{"compound": "AlAs3Ga5P3", "space_group": "Pm", "method": "PET-MAD-S 1.6 (machine-learned potential)", "bulk modulus [GPa]": 71}
{"compound": "CdB2ZrO6", "space_group": "R-3", "system": "Ge substituting for B, 1 in 8", "method": "DFT-PBE", "net spin moment of the cell [μB]": 1, "largest spin moment on one atom [μB]": 0.323}
{"compound": "tantalum disulfide (TaS2)", "space_group": "R-3m", "system": "nanosheet, 1L", "method": "r²SCAN+rVV10", "remark": "doubtful: it includes the strain energy of another functional's geometry", "energy of formation [eV/atom]": -1.16}
{"compound": "niobium carbide (NbC)", "space_group": "F-43m", "method": "WC", "density of states within about 0.2 eV of the Fermi level [states/eV per atom]": 0.493, "mean Fermi velocity [10⁵ m/s]": 5.389}